[HSE06] Nb3Al2C in P4132, C 1s core level: XPS binding energy referenced to EF = 282.06 eV
[r2SCAN] NiSi2 in Fm-3m, Ni 2p XPS peak, reference: NiAl, in space group 221: XPS binding energy referenced to EF = 854.41 eV, core-electron binding energy shift (ΔCEBE) = 1.61 eV, initial-state core-level shift = 1.60 eV, screening contribution to the core-level shift = 0.01 eV
[r2SCAN] NbP in I4_1md, P 2p XPS peak, reference: CoP, in space group 62: XPS binding energy referenced to EF = 128.12 eV, core-electron binding energy shift (ΔCEBE) = -1.38 eV, initial-state core-level shift = -1.60 eV, screening contribution to the core-level shift = 0.22 eV
[r2SCAN] Nb5B6 in Cmmm, B 1s XPS peak, reference: ZrB2, in space group 191: XPS binding energy referenced to EF = 188.07 eV, core-electron binding energy shift (ΔCEBE) = 0.17 eV, initial-state core-level shift = 0.33 eV, screening contribution to the core-level shift = -0.16 eV
[r2SCAN] Sr4Nb3VO12 in Im-3m, O 1s XPS peak, reference: IrO2, in space group 136: XPS binding energy referenced to EF = 530.72 eV, core-electron binding energy shift (ΔCEBE) = 0.72 eV, initial-state core-level shift = 0.07 eV, screening contribution to the core-level shift = 0.65 eV
[r2SCAN] V3Al in Pm-3n, Al 2p XPS peak, reference: aluminium, in space group 225: XPS binding energy referenced to EF = 70.96 eV, core-electron binding energy shift (ΔCEBE) = -1.74 eV, initial-state core-level shift = -2.01 eV, screening contribution to the core-level shift = 0.27 eV
[r2SCAN] Au4Al in P2_13, Au 4f XPS peak, reference: gold, in space group 225: XPS binding energy referenced to EF = 84.32 eV, core-electron binding energy shift (ΔCEBE) = 0.32 eV, initial-state core-level shift = 0.27 eV, screening contribution to the core-level shift = 0.05 eV
[r2SCAN] rock-salt TiC in Fm-3m, C 1s core level, reference: graphite, in space group 194: XPS binding energy referenced to EF = 281.37 eV, core-electron binding energy shift (ΔCEBE) = -3.03 eV, initial-state core-level shift = -1.64 eV, screening contribution to the core-level shift = -1.39 eV
[r2SCAN] TiAl3 in I4/mmm, Al 2p XPS peak, reference: aluminium, in space group 225: XPS binding energy referenced to EF = 72.13 eV, core-electron binding energy shift (ΔCEBE) = -0.57 eV, initial-state core-level shift = -0.77 eV, screening contribution to the core-level shift = 0.20 eV
[HSE06] WAl4 in Cm, W 4f7/2 XPS peak: XPS binding energy referenced to EF = 30.00 eV
[r2SCAN] B11 TiAg in P4/nmm, Ag 3d XPS peak, reference: silver, in space group 225: XPS binding energy referenced to EF = 368.62 eV, core-electron binding energy shift (ΔCEBE) = 0.32 eV, initial-state core-level shift = 0.39 eV, screening contribution to the core-level shift = -0.07 eV
[r2SCAN] SrMgSn in Pnma, Sr 3d XPS peak, reference: strontium, in space group 225: XPS binding energy referenced to EF = 133.85 eV, core-electron binding energy shift (ΔCEBE) = -0.35 eV, initial-state core-level shift = -0.65 eV, screening contribution to the core-level shift = 0.31 eV